Simulation summary

r²SCAN run on YCu6Ge2 [P4/mmm, tetragonal] finished: worst-axis resistivity scaling figure of merit ρ0 × λ = 12.0 ×10⁻¹⁶ Ω m²
r²SCAN run on Pd4GaBi [Pmna, orthorhombic] finished: worst-axis resistivity scaling figure of merit ρ0 × λ = 18.3 ×10⁻¹⁶ Ω m²
r²SCAN run on RuRhPd2 [R3m] finished: worst-axis resistivity scaling figure of merit ρ0 × λ = 6.77 ×10⁻¹⁶ Ω m²
r²SCAN run on Fe3Si (triiron silicide) [Immm, orthorhombic] finished: worst-axis resistivity scaling figure of merit ρ0 × λ = 11.0 ×10⁻¹⁶ Ω m², transport spin polarization Pt = 58 %
r2SCAN+rVV10 run on AgGe4Te5 [I4/mmm, tetragonal] finished: worst-axis resistivity scaling figure of merit ρ0 × λ = 25.1 ×10⁻¹⁶ Ω m²
r²SCAN run on Ba2Zn3SnGe4 [P-4m2, tetragonal] finished: worst-axis resistivity scaling figure of merit ρ0 × λ = 525 ×10⁻¹⁶ Ω m²
r²SCAN run on ScPt2In7 [I4/mmm] finished: worst-axis resistivity scaling figure of merit ρ0 × λ = 28.9 ×10⁻¹⁶ Ω m²
r²SCAN run on Ca2Ag5Al5 [Pmmm] finished: worst-axis resistivity scaling figure of merit ρ0 × λ = 19.1 ×10⁻¹⁶ Ω m²